First-principles data

Within r2SCAN-D4//ωB97X-D3(BJ), the gas-phase ion-pair formation e⁻ + Sn(SiH3) → Sn⁺ + SiH3⁻ + e⁻ (remark: not checked against measurements) is found to have a thermochemical threshold energy at 0 K of 8.07 eV.